* H_i in a-Sn-Zn-O (Sn:Zn = 1:2), realization no. 3 of the 154-atom cell, electron chemical potential at the CBM, atomic reference ½H$_{2}$: DFT-r2SCAN (remark: a learned potential made the glass; the activation energy is too high, to judge by measurements on In-Ga-Zn oxides) lowest formation energy plus long-range migration barrier (charge +1) 0.06 eV
* H_i in a-In-W-O (In:W = 5:1), realization no. 5 of the 165-atom cell, electron chemical potential at the CBM, atomic reference ½H$_{2}$: DD-PBE0 (remark: a learned potential made the glass; the activation energy is too high, to judge by measurements on In-Ga-Zn oxides) lowest formation energy plus long-range migration barrier (charge +1) 0.71 eV
* H_i in a-In-Sn-O (In:Sn = 9:1), realization no. 3 of the 153-atom cell, electron chemical potential at the CBM, atomic reference ½H$_{2}$: DD-PBE0 (remark: a learned potential made the glass; the activation energy is too high, to judge by measurements on In-Ga-Zn oxides) lowest formation energy plus long-range migration barrier (charge +1) 0.04 eV
* interstitial H in amorphous In-Sn-Zn oxide (In:Sn:Zn = 4:1:1), 150-atom sample no. 1, Fermi level at the conduction band minimum, against ½H2: HSE06 (relaxed in HSE06) (remark: a learned potential made the glass; the activation energy is too high, to judge by measurements on In-Ga-Zn oxides) lowest formation energy plus long-range migration barrier (charge +1) -0.13 eV
* H_i in a-In-Ga-Sn-O (In:Ga:Sn = 4:1:1), realization no. 4 of the 155-atom cell, electron chemical potential at the CBM, atomic reference ½H$_{2}$: DD-PBE0 (remark: a learned potential made the glass; the activation energy is too high, to judge by measurements on In-Ga-Zn oxides) lowest formation energy plus long-range migration barrier (charge +1) 0.29 eV
* H_i in a-In-Si-O (In:Si = 14:1), realization no. 3 of the 152-atom cell, electron chemical potential at the CBM, atomic reference ½H$_{2}$: DD-PBE0 (remark: a learned potential made the glass; the activation energy is too high, to judge by measurements on In-Ga-Zn oxides) lowest formation energy plus long-range migration barrier (charge +1) -0.02 eV